1. B6AsP2Sb3 (space group P31m): DFT-PBEsol (remark: doubtful: the gap is so narrow that the bands may be inverted) mean electron effective mass 0.35 m_e
2. RuCuAl4 (space group P4/mmm), neutral copper vacancy, 24-atom host supercell: AM05 density of states within about 0.4 eV of the Fermi level 0.401 states/eV per atom
3. (11-20) AlN surface, 6.3 Å thick film: r2SCAN+D4 surface energy 2.7 J/m2
4. Sr2TiTaO6 (space group P4/mmm), neutral tantalum interstitial, 30-atom supercell, referenced to the pure elements: DFT-PBE formation energy 8.1 eV